SrMg2Zn2Ge2 (space group R-3m) | vdW-DF-C09 | N(E) within ~0.4 eV of EF: 0.234 states/eV per atom
AgIn (space group P6/mmm) | DFT (r2SCAN) | N(E) within ~0.4 eV of EF: 0.341 states/eV per atom
WSSe (space group Pnnm), sheet, 1 layer | DFT (LDA) | E_vac − E_CBM: 4.0 eV
Mo3Al8 (space group C2/m) | DFT-PBEsol (remark: doubtful: the average over energy may be far from the value at the Fermi level itself, and can even change the other way) | N(E) within ~0.4 eV of EF: 0.199 states/eV per atom
Mg4AgCu(100) surface (space group I422), 16.2 Å thick layer | DFT (r2SCAN) | avg. NN distance rNN: 2.725 Å | film thickness (nucleus to nucleus): 14.94 Å | shortest interatomic distance: 2.666 Å
Ca5Ga2Al (space group Fmmm), Zn-on-Ga substitution (ZnGa), 1/8 substitution | hybrid DFT (HSE06) | N(E) within ~0.4 eV of EF: 0.576 states/eV per atom
Al4Zr2C5 (space group C2/m), Sc-on-Zr substitution (ScZr), 1/6 substitution | DFT-PBEsol (remark: doubtful: it relaxed to a cell whose proportions differ from the given one's by over 8%) | substitution energy: 0.7 eV
Mg3Zn18S9P2Te10 (space group P1), intermediate defect pair | optPBE-vdW (remark: doubtful: it includes the strain energy of another functional's geometry) | pair binding energy (negative = bound): 0.073 eV